Calculated properties

r2SCAN predicts that AgRb$_{2}$BrF$_{8}$ in Immm, No. 71 has a nearest-neighbour bond length d(Ag–F) of 1.92 Å, a nearest-neighbour bond length d(Br–F) of 1.92 Å and a nearest-neighbour bond length d(Rb–F) of 2.78 Å. r2SCAN predicts that Os$_{2}$U in P6$_{3}$/mmc, No. 194 has a d$_{NN}$(Os–Os) of 2.61 Å and a nearest-neighbour bond length d(U–Os) of 3.09 Å. r2SCAN+U+rVV10 predicts that CoTlSbCl$_{6}$ in P312, No. 149 has a nearest-neighbour bond length d(Co–Cl) of 2.46 Å, a nearest-neighbour bond length d(Sb–Cl) of 2.66 Å and a nearest-neighbour bond length d(Tl–Cl) of 3.14 Å. r2SCAN+U+rVV10 predicts that Fr3NaMn2Cl8 in P-3m1 has a nearest-neighbour bond length d(Mn–Cl) of 2.31 Å, a nearest-neighbour bond length d(Na–Cl) of 2.75 Å and a nearest-neighbour bond length d(Fr–Cl) of 3.37 Å. r2SCAN predicts that Na4Ce3NdS8 in R-3m has a nearest-neighbour bond length d(Nd–S) of 2.85 Å, a nearest-neighbour bond length d(Ce–S) of 2.86 Å and a nearest-neighbour bond length d(Na–S) of 2.97 Å. r2SCAN gives CuMgBa in I4/mmm, No. 139 a nearest-neighbour bond length d(Mg–Cu) of 2.70 Å and a nearest-neighbour bond length d(Ba–Cu) of 3.43 Å. r2SCAN gives GaRhTi in P6$_{3}$/mmc, No. 194 a nearest-neighbour bond length d(Rh–Ga) of 2.52 Å and a d$_{NN}$(Ti–Ti) of 2.64 Å. r2SCAN gives Ni$_{4}$CaBaSi$_{2}$ in P-6m2, No. 187 a nearest-neighbour bond length d(Ni–Si) of 2.33 Å, a nearest-neighbour bond length d(Ca–Ni) of 2.82 Å and a nearest-neighbour bond length d(Ba–Ni) of 3.17 Å. r2SCAN gives MnRuIrSn in F-43m a nearest-neighbour bond length d(Mn–Ir) of 2.71 Å, a nearest-neighbour bond length d(Mn–Ru) of 2.71 Å and a nearest-neighbour bond length d(Ru–Sn) of 2.71 Å. r2SCAN gives Y2CoRhB2N2 in P-4m2 a nearest-neighbour bond length d(B–N) of 1.50 Å, a nearest-neighbour bond length d(Co–B) of 2.13 Å, a nearest-neighbour bond length d(Rh–B) of 2.13 Å and a nearest-neighbour bond length d(Y–N) of 2.33 Å. r2SCAN+rVV10 predicts that Bi$_{4}$SnSr$_{2}$ in I4/mmm, No. 139 has a d$_{NN}$(Bi–Bi) of 3.40 Å and a nearest-neighbour bond length d(Sr–Sn) of 3.40 Å. r2SCAN gives LaCu2Ge2 in P4/nmm a nearest-neighbour bond length d(Cu–Ge) of 2.44 Å and a nearest-neighbour bond length d(La–Ge) of 3.24 Å. r2SCAN gives PdBi$_{2}$O$_{4}$ in Pbca, No. 61 a nearest-neighbour bond length d(Pd–O) of 2.02 Å and a nearest-neighbour bond length d(Bi–O) of 2.12 Å. r2SCAN predicts that Mg5Ga6 in P63/mcm has a d$_{NN}$(Ga–Ga) of 2.62 Å and a nearest-neighbour bond length d(Mg–Ga) of 2.78 Å. r2SCAN gives Mg$_{3}$LaGe$_{2}$ in C2/m, No. 12 a d$_{NN}$(Ge–Ge) of 2.53 Å, a nearest-neighbour bond length d(Mg–Ge) of 2.68 Å and a nearest-neighbour bond length d(La–Ge) of 3.19 Å. r2SCAN predicts that FrCm$_{2}$F$_{8}$ in C2/m, No. 12 has a shortest Cm–F bond length of 2.28 Å and a nearest-neighbour bond length d(Fr–F) of 3.04 Å. r2SCAN gives AuNaC$_{2}$ in P4/mmm, No. 123 a d$_{NN}$(C–C) of 1.24 Å, a nearest-neighbour bond length d(Au–C) of 1.98 Å and a nearest-neighbour bond length d(Na–C) of 2.71 Å. r2SCAN predicts that SrSeO4 in I41/amd has a nearest-neighbour bond length d(Se–O) of 1.64 Å and a nearest-neighbour bond length d(Sr–O) of 2.53 Å. r2SCAN predicts that Nb$_{2}$LaRb$_{2}$O$_{7}$ in Cmcm, No. 63 has a nearest-neighbour bond length d(Nb–O) of 1.84 Å, a nearest-neighbour bond length d(La–O) of 2.49 Å and a nearest-neighbour bond length d(Rb–O) of 2.82 Å. r2SCAN gives CuSrRaO$_{3}$ in C2/m, No. 12 a nearest-neighbour bond length d(Cu–O) of 1.93 Å, a nearest-neighbour bond length d(Sr–O) of 2.52 Å and a nearest-neighbour bond length d(Ra–O) of 2.69 Å. r2SCAN gives Sn$_{2}$Al$_{3}$RuSc$_{3}$ in P-62m, No. 189 a nearest-neighbour bond length d(Ru–Al) of 2.61 Å, a nearest-neighbour bond length d(Sc–Ru) of 2.75 Å and a nearest-neighbour bond length d(Al–Sn) of 2.79 Å. r2SCAN+rVV10 predicts that Y$_{5}$Te$_{5}$Se$_{2}$ in C2/m, No. 12 has a nearest-neighbour bond length d(Y–Se) of 2.81 Å and a nearest-neighbour bond length d(Y–Te) of 3.00 Å. r2SCAN gives RhCeAsN in P4/nmm, No. 129 a nearest-neighbour bond length d(Ce–N) of 2.29 Å and a nearest-neighbour bond length d(Rh–As) of 2.44 Å. r2SCAN+rVV10 predicts that InCaNaBr$_{4}$ in Imma, No. 74 has a nearest-neighbour bond length d(Ca–Br) of 2.86 Å, a nearest-neighbour bond length d(Na–Br) of 2.91 Å and a nearest-neighbour bond length d(In–Br) of 3.08 Å. r2SCAN predicts that BiRh2O5 in Pnma has a nearest-neighbour bond length d(Rh–O) of 1.98 Å and a nearest-neighbour bond length d(Bi–O) of 2.19 Å. r2SCAN+rVV10 predicts that C$_{8}$H$_{5}$ClN$_{2}$O$_{2}$ in P2$_{1}$/c, No. 14 has a nearest-neighbour bond length d(C–Cl) of 1.74 Å. r2SCAN gives Ba2Ru4Ge3As in Amm2 a nearest-neighbour bond length d(Ru–As) of 2.41 Å, a nearest-neighbour bond length d(Ru–Ge) of 2.41 Å and a nearest-neighbour bond length d(Ba–Ge) of 3.49 Å. r2SCAN gives Y$_{5}$LaN$_{6}$ in C2/m, No. 12 a nearest-neighbour bond length d(Y–N) of 2.40 Å and a nearest-neighbour bond length d(La–N) of 2.55 Å. r2SCAN+rVV10 gives C$_{18}$H$_{24}$I$_{2}$ in P-1, No. 2 a nearest-neighbour bond length d(C–H) of 1.09 Å, a d$_{NN}$(C–C) of 1.52 Å and a nearest-neighbour bond length d(C–I) of 2.26 Å. r2SCAN+rVV10 predicts that Ta$_{6}$SnK$_{2}$Br$_{18}$ in R-3, No. 148 has a nearest-neighbour bond length d(Ta–Br) of 2.60 Å, a nearest-neighbour bond length d(Sn–Br) of 2.98 Å and a nearest-neighbour bond length d(K–Br) of 3.45 Å. r2SCAN gives Ga$_{8}$Co$_{2}$Ce in Pbam, No. 55 a nearest-neighbour bond length d(Co–Ga) of 2.29 Å and a nearest-neighbour bond length d(Ce–Ga) of 3.06 Å. r2SCAN predicts that GaPd$_{2}$Ba in Pmmn, No. 59 has a nearest-neighbour bond length d(Pd–Ga) of 2.58 Å and a nearest-neighbour bond length d(Ba–Pd) of 3.28 Å.